formula; symmetry; functional; result
yuanjiangite (SnAu); -; DFT (r2SCAN); "interband ε2 at 3 eV 8.1; interband ε2 at 5 eV 3.5"
SrCaZn2Ga2; P-3m1; DFT (r2SCAN); "interband ε2 at 3 eV 9.4; interband ε2 at 5 eV 4.5"
Sn2PdMg8; Immm, No. 71; DFT (r2SCAN); "interband ε2 at 0.5 eV 32; interband ε2 at 0.75 eV 35; interband ε2 at 1 eV 32; interband ε2 at 1.25 eV 30; interband ε2 at 1.5 eV 46; interband ε2 at 2 eV 38"
Pt5RhW2; Amm2, No. 38; DFT (r2SCAN); "interband ε2 at 3 eV 37; interband ε2 at 5 eV 8.7"
LuCuSn; P63mc; DFT (r2SCAN); "interband ε2 at 3 eV 12; interband ε2 at 5 eV 8.6"
Zn3Pd4MgSr2; P-4m2, No. 115; DFT (r2SCAN); "interband ε2 at 3 eV 7.3; interband ε2 at 5 eV 3.5"
YbAgBi; P63mc; r2SCAN+rVV10; "interband ε2 at 3 eV 24; interband ε2 at 5 eV 6.5"
Sn4CuRu; I4/mcm, No. 140; DFT (r2SCAN); "interband ε2 at 3 eV 23; interband ε2 at 5 eV 11"
Hf2Au; I4/mmm; DFT (r2SCAN); "interband ε2 at 3 eV 20; interband ε2 at 5 eV 6.8"
Zn2Cu2Ba3Sb4; P-3m1, No. 164; r2SCAN+rVV10; "interband ε2 at 3 eV 13; interband ε2 at 5 eV 8.9"
CaScP; I4/mmm; DFT (r2SCAN); "interband ε2 at 3 eV 10; interband ε2 at 5 eV 9.6"
PtTe5; Cmmm, No. 65; r2SCAN+rVV10; "interband ε2 at 0.5 eV 6.8; interband ε2 at 0.75 eV 13; interband ε2 at 1 eV 35; interband ε2 at 1.25 eV 32; interband ε2 at 1.5 eV 34; interband ε2 at 2 eV 26"
InHf3B; Pm-3m, No. 221; DFT (r2SCAN); "interband ε2 at 3 eV 34; interband ε2 at 5 eV 7.2"
SnZr5; Cmmm, No. 65; DFT (r2SCAN); "interband ε2 at 3 eV 16; interband ε2 at 5 eV 8.9"
SnZn4Au4; I4/m, No. 87; DFT (r2SCAN); "interband ε2 at 0.5 eV 113; interband ε2 at 0.75 eV 83; interband ε2 at 1 eV 66; interband ε2 at 1.25 eV 48; interband ε2 at 1.5 eV 34; interband ε2 at 2 eV 19"
Zn4Mg7Sr3; C2/m, No. 12; DFT (r2SCAN); "interband ε2 at 0.5 eV 113; interband ε2 at 0.75 eV 68; interband ε2 at 1 eV 43; interband ε2 at 1.25 eV 32; interband ε2 at 1.5 eV 21; interband ε2 at 2 eV 11"